Computed values

1. In3Ga3Al2N8 (space group Pm): PBE formation energy referenced to the Pmc21 phases of Ga3AlN4 and In3AlN4 21.68 meV/atom